Computed values

## amorphous InGaZnO4, Zn atom (bonded to 3 O at 1.88 to 1.89 Å), defect-free, quenched sample 3
DFT-r2SCAN results
remark: such values missed their lab check; a learned potential made the glass
QCC C_Q for Zn-67: 51.9 MHz
quadrupolar asymmetry parameter η_Q: 0.04